First-principles data

According to r2SCAN, Ca$_{2}$EuIrO$_{6}$ [No. 148] has a nearest neighbours (Ir–O) of 1.96 Å, a nearest neighbours (Eu–O) of 2.30 Å and a nearest neighbours (Ca–O) of 2.33 Å.